Mo1 Se4 V1 (space group Pmma) | DFT-HSE06 | DOS within ~0.4 eV of E_F: 0.170 states/eV per atom | spin polarization near the Fermi level: -20.58 % | highest spin moment of any atom: 1.421 μ_B
Ba4CaAl5Sn (space group P-6m2), Zn substituting for Sn, 1 in 4 | DFT-PBEsol | DOS within ~0.4 eV of E_F: 0.467 states/eV per atom
La2 Ru5 Si4 (space group Fmmm), neutral interstitial H, 33-atom supercell | DFT-HSE06 (remark: doubtful: the average over energy may be far from the value at the Fermi level itself, and can even change the other way) | DOS within ~0.4 eV of E_F: 0.185 states/eV per atom
Cu3Co2Pt4 (space group C2/m) | DFT-PBEsol | DOS within ~0.4 eV of E_F: 0.998 states/eV per atom | spin polarization near the Fermi level: -52.11 % | highest spin moment of any atom: 1.838 μ_B
La8 Pt2 Ru3 (space group P-1), neutral Pt-on-La antisite defect (next to 2 Pt and 2 Ru), 26-atom supercell | DFT-HSE06 | DOS within ~0.4 eV of E_F: 0.560 states/eV per atom
S3 Se1 Sn1 Ta1 (space group P3m1), Ga-on-Sn substitution, on 1 of 4 sublattice sites | r²SCAN+rVV10 | DOS within ~0.4 eV of E_F: 0.354 states/eV per atom
Ag10 In3 Sb2 Sn1 (space group Pm), neutral In-on-Ag antisite defect (site 3 of 10), 32-atom supercell | DFT-HSE06 | DOS within ~0.4 eV of E_F: 0.266 states/eV per atom
C2 Hf1 N3 Ti4 (space group C2/m), neutral N vacancy (next to 2 Hf and 4 Ti), 30-atom supercell | DFT-PBEsol | DOS within ~0.4 eV of E_F: 0.320 states/eV per atom
Ca2 Pt3 Si4 Ta1 (space group P-4m2) | DFT (LDA) | DOS within ~0.4 eV of E_F: 0.412 states/eV per atom
L12 MnNi3 (space group Pm-3m), Pt substituting for Ni, 1 in 24 | BEEF-vdW | DOS within ~0.4 eV of E_F: 1.050 states/eV per atom | spin polarization near the Fermi level: -1.01 % | net spin magnetic moment per cell: 40.12 μ_B | highest spin moment of any atom: 3.335 μ_B
In5GaP2Sb4 (space group Cm), neutral In vacancy (site 3 of 5), 24-atom cell | DFT-HSE06 | DOS within ~0.4 eV of E_F: 0.252 states/eV per atom
Sc5 Sn3 (space group P6_3/mcm), neutral interstitial H, 32-atom supercell | DFT-r2SCAN | DOS within ~0.4 eV of E_F: 0.642 states/eV per atom
Pd3 Pt3 Zn1 (space group P6_3/m), neutral Pt vacancy, 28-atom supercell | DFT-r2SCAN | DOS within ~0.4 eV of E_F: 1.147 states/eV per atom
Ge6 Hf5 Mo5 (space group P321), neutral Mo vacancy (13-fold site), 32-atom supercell | OFR2 | DOS within ~0.4 eV of E_F: 0.627 states/eV per atom
C2 Ge1 Hf4 Si1 (space group P-6m2), neutral Ge-on-C antisite defect, 32-atom supercell | DFT-PBEsol | DOS within ~0.4 eV of E_F: 0.342 states/eV per atom
Hf4N5 (space group I4/m), C substituting for N (4-fold site), 1 in 20 | vdW-DF | DOS within ~0.4 eV of E_F: 0.175 states/eV per atom
Sc5 Te3 (space group P-31m), In-on-Sc substitution (5-fold site), on 1 of 30 sublattice sites | DFT-PBEsol | DOS within ~0.4 eV of E_F: 0.837 states/eV per atom
Al1 Cu1 In4 O8 (space group F-43m), neutral Cu-on-In antisite defect, 28-atom supercell | r²SCAN+D3(BJ)-ATM | DOS within ~0.4 eV of E_F: 0.188 states/eV per atom | spin polarization near the Fermi level: -87.65 % | net spin magnetic moment per cell: 2.016 μ_B | highest spin moment of any atom: 0.534 μ_B
Co4 Ni3 Pt1 (space group Pmm2) | DFT-r2SCAN | DOS within ~0.4 eV of E_F: 0.938 states/eV per atom | spin polarization near the Fermi level: -70.77 % | highest spin moment of any atom: 2.035 μ_B
As1 S2 Sc3 (space group P-3m1) | DFT (LDA) | DOS within ~0.4 eV of E_F: 0.457 states/eV per atom
YZnIn6 (space group P4/mmm) | DFT-r2SCAN | DOS within ~0.4 eV of E_F: 0.458 states/eV per atom
LuIrAl (space group P-62m) | WC | DOS within ~0.4 eV of E_F: 0.604 states/eV per atom
Al1 La1 Ni1 (space group P2_1/c), Si-on-Al substitution, on 1 of 8 sublattice sites | MS-B86bl | DOS within ~0.4 eV of E_F: 0.591 states/eV per atom
L12 PdCu3 (space group Pm-3m) | MS-B86bl | DOS within ~0.4 eV of E_F: 0.420 states/eV per atom